{"formula": "Sn2OS3", "sg": "C2/m", "xc": "r2SCAN+rVV10", "calculated VBM–CBM gap [eV]": 0.90}
{"formula": "orthorhombic Al₂GeSe₆Zn", "sg": "Fdd2", "xc": "r2SCAN+rVV10", "calculated VBM–CBM gap [eV]": 1.87}
{"formula": "trigonal CsN₅Re₂", "sg": "P321", "xc": "HSEsol", "calculated VBM–CBM gap [eV]": 1.40}
{"formula": "hexagonal Ga₃Te₂", "sg": "P6₃/mmc", "xc": "r2SCAN+rVV10", "calculated VBM–CBM gap [eV]": 0.00}
{"formula": "monoclinic Bi₃Cu₃Si₂", "sg": "Pm", "xc": "r2SCAN+rVV10", "calculated VBM–CBM gap [eV]": 0.00}
{"formula": "Sr3Ti2ReO9", "sg": "P-3m1", "xc": "r2SCAN+U", "calculated VBM–CBM gap [eV]": 0.37}
{"formula": "cubic Bi₂Br₆La₇", "sg": "Fm-3m", "xc": "HSEsol", "calculated VBM–CBM gap [eV]": 0.00}
{"formula": "trigonal FeHf₂Nb", "sg": "P-3m1", "xc": "r2SCAN meta-GGA", "calculated VBM–CBM gap [eV]": 0.00}
{"formula": "tetragonal O₈Ti₃Zn₂", "sg": "P-4", "xc": "DD-RSH-CAM with spin-orbit coupling", "calculated VBM–CBM gap [eV]": 7.11}
{"formula": "wurtzite-derived Mg₂N₃Sb", "sg": "Cmc2₁", "xc": "HSE06 hybrid DFT", "calculated VBM–CBM gap [eV]": 2.70}
{"formula": "tetragonal Ca₂CoCu₅O₈", "sg": "P-4m2", "xc": "r2SCAN+U", "calculated VBM–CBM gap [eV]": 0.67}
{"formula": "rhombohedral K₂PZn", "sg": "R-3m", "xc": "r2SCAN meta-GGA", "calculated VBM–CBM gap [eV]": 1.43}